When LaTaON2 (Pm, No. 6) is calculated with r2SCAN meta-GGA, the magnetization M is 0.00 Bohr magnetons per atom.
We ran r2SCAN meta-GGA on ZnPt(CN)4 (P-42m, No. 111) and found that its magnetization M is 0.00 Bohr magnetons per atom.
We ran r2SCAN meta-GGA on delafossite AgScO2 (R-3m, No. 166) and found that its magnetization M is 0.00 Bohr magnetons per atom.
When Li5S2Cl (P3m1) is calculated with r2SCAN meta-GGA, the magnetization M is 0.00 Bohr magnetons per atom.
When Rb2ZrS2Cl2 (I4/mmm, No. 139) is calculated with r2SCAN meta-GGA, the magnetization M is 0.00 Bohr magnetons per atom.
We ran r2SCAN meta-GGA on Ga5Si11As4 (P-4m2) and found that its magnetization M is 0.00 Bohr magnetons per atom.
We ran DFT (PBE) on A15 Nb3Ga and found that its magnetization M is 0.00 Bohr magnetons per atom.
When Li2CaIn (Fm-3m, No. 225) is calculated with r²SCAN+rVV10, the magnetization M is 0.00 Bohr magnetons per atom.
We ran r2SCAN meta-GGA on NaBiTi2O6 (Pmm2) and found that its magnetization M is 0.00 Bohr magnetons per atom.
When Hg9(BO3)2 (R-3) is calculated with DFT (PBEsol), the magnetization M is 0.00 Bohr magnetons per atom.
When Li3Sr2I7 (C2/m) is calculated with r²SCAN+rVV10, the magnetization M is 0.00 Bohr magnetons per atom.
We ran r2SCAN meta-GGA on InAlO3 (R3c, No. 161) and found that its magnetization M is 0.00 Bohr magnetons per atom.
We ran r²SCAN+rVV10 on ThTaN3 (Pm-3m) and found that its magnetization M is 0.00 Bohr magnetons per atom.
When K2TlAsS3 (Cm, No. 8) is calculated with r²SCAN+rVV10, the magnetization M is 0.00 Bohr magnetons per atom.
When Ba2NbO2F5 (Cc) is calculated with r2SCAN meta-GGA, the magnetization M is 0.00 Bohr magnetons per atom.
We ran r²SCAN+rVV10 on La3VSb5 (P6_3/mcm, No. 193) and found that its magnetization M is 0.20 Bohr magnetons per atom.
We ran r2SCAN meta-GGA on LiAcTi2O6 (R3, No. 146) and found that its magnetization M is 0.00 Bohr magnetons per atom.
When Ba2PtIrN2 (P4_2/mnm, No. 136) is calculated with r2SCAN meta-GGA (remark: the magnetic order is undecided), the magnetization M is 0.04 Bohr magnetons per atom.
When PbSb2O4 (C2/m, No. 12) is calculated with r²SCAN+rVV10, the magnetization M is 0.00 Bohr magnetons per atom.
We ran r2SCAN meta-GGA on SbIO6 (R-3, No. 148) and found that its magnetization M is 0.00 Bohr magnetons per atom.
When ZrTiSn (P63/mmc) is calculated with r2SCAN meta-GGA, the magnetization M is 0.00 Bohr magnetons per atom.
We ran r2SCAN meta-GGA on AcPd3 (Pm-3m) and found that its magnetization M is 0.00 Bohr magnetons per atom.
When Ca2YAgSe4 (Cmmm, No. 65) is calculated with r²SCAN+rVV10, the magnetization M is 0.00 Bohr magnetons per atom.
When RbSrBr3 (Pnma, No. 62) is calculated with r2SCAN meta-GGA, the magnetization M is 0.00 Bohr magnetons per atom.
We ran r²SCAN+rVV10 on KInO2 (R-3m, No. 166) and found that its magnetization M is 0.00 Bohr magnetons per atom.
When MgHfAs2 (R-3m, No. 166) is calculated with r2SCAN meta-GGA, the magnetization M is 0.00 Bohr magnetons per atom.
We ran r2SCAN meta-GGA on KDyTi2O6 (Pmc2_1, No. 26) (remark: 4f moments left out) and found that its magnetization M is 0.00 Bohr magnetons per atom.
When AuCu3-type YPd3 is calculated with DFT (PBE), the magnetization M is 0.00 Bohr magnetons per atom.
When CaLaNSe (R3m, No. 160) is calculated with r2SCAN meta-GGA, the magnetization M is 0.00 Bohr magnetons per atom.
When ZrSnTe4 (Cmc2_1, No. 36) is calculated with r²SCAN+rVV10, the magnetization M is 0.00 Bohr magnetons per atom.
When alpha-PbO2 (Pbcn) is calculated with r2SCAN meta-GGA, the magnetization M is 0.00 Bohr magnetons per atom.
We ran r2SCAN meta-GGA on Li4Sr3Mg13P4 (P4/nmm, No. 129) and found that its magnetization M is 0.00 Bohr magnetons per atom.